PBE predicts that trigonal K₄SbVO₆ (space group P3, #143) has a volume per atom of 18 Å^3/atom. PBEsol gives GeSn5N8 (space group F-43m) a conduction-band effective mass of 0.10 m_0. PET-OMat-S (machine-learned potential) gives cubic IrNiSi (space group F-43m, #216) a volume per atom of 14 Å^3/atom. Experiment gives FeCo2Ge (Fm-3m) a saturation moment per atom of 1.43 μB (L2_1). PBE predicts that L21 FeCo₂Ge has a magnetization M of 1.4 μB per atom. PBEsol gives L12 Ni₃Ge (space group Pm-3m, #221) (pressurized to 6 GPa) a lowest q = 0 optical phonon frequency ν_opt (minus sign if imaginary) of 183.2 cm^-1. PBEsol gives cubic RbGaO₂ (space group Fd-3m, #227) (+2% isotropic strain within the (001) plane) a density of 4.232 g cm⁻³, a mean nearest-neighbor separation of 2.207 angstrom, a d_min(Rb–first shell) of 3.384 angstrom and a longest Rb–X distance (X = first-shell neighbor) of 3.629 angstrom. PBE gives tetragonal TlInSSe (space group P4/mmm, #123) (remark: without LO-TO splitting) a top zone-centre optical mode of 157 cm^-1. r²SCAN+D3(BJ) gives hexagonal InGaSSe (space group P-6m2, #187) a direction-averaged hole mass m_h (harmonic mean) of 0.410 m_0. Measurements on AlP (F-43m) find a band gap of 2.49 eV. B3PW91 gives wurtzite AlP (space group P63mc) a calculated energy gap of 3.3 eV. In experiments on unstrained Ge (cubic, Fd-3m), the density is 5.323 g/cm³ (298 K). PBEsol predicts that R8 Ge (space group R-3) (-2.25% biaxial strain in the (11-20) plane) has a c of 5.728 angstrom, a density of 6.043 g cm⁻³, a mean nearest-neighbor separation of 2.463 angstrom, a d_min(Ge–first shell) of 2.456 angstrom, a longest Ge–X distance (X = first-shell neighbor) of 2.520 angstrom and a perpendicular strain ε_⊥ along the (11-20) normal of 1.478 %. EAM (force field) predicts that tetragonal FePtPd₃Ni₃ (space group P-4m2, #115) has a G_Hill of 50.27 GPa, a Young's modulus E in the Hill approximation of 137.7 GPa, an elastic constant C11 of 205.8 GPa, an elastic constant C12 of 164.4 GPa, an elastic constant C13 of 155.3 GPa and an elastic constant C33 of 215.8 GPa. r2SCAN predicts that a 2D slab of H₂FeO₂ (ε_biax = +1% in plane) (remark: without LO-TO splitting) has a top zone-centre optical mode of 3853 cm^-1. PBEsol gives trigonal Cs₂HfMgBr₆ (space group P-3m1, #164) a density of 4.939 g cm⁻³, a mean nearest-neighbor separation of 2.908 angstrom, an a of 7.881 angstrom, a c of 5.926 angstrom and an avg. NN distance at the Mg site (8 neighbors) of 2.839 angstrom. PBE predicts that rhombohedral MgSnAs₂ (space group R3m, #160) ([0001] axis strained uniaxially by +1.5%) has an a of 4.329 angstrom, a c of 21.39 angstrom, a density of 4.203 g cm⁻³, a mean nearest-neighbor separation of 2.618 angstrom, a d_min(Sn–first shell) of 2.579 angstrom and a longest Sn–X distance (X = first-shell neighbor) of 2.756 angstrom. MACE-MPA-0 (machine-learned potential) predicts that monoclinic LiBiV₂O₇ (space group C2, #5) ([001] axis strained uniaxially by +1.6%) has an E_strain of 0.767 meV per atom and an applied uniaxial stress (σ > 0 for tension) of 1.033 GPa. r2SCAN gives IrRu7Ge2Si6 (space group Pm) a near-Fermi-level density of states (DOS, window half-width ≈ 0.4 eV) of 0.528 states/eV per atom.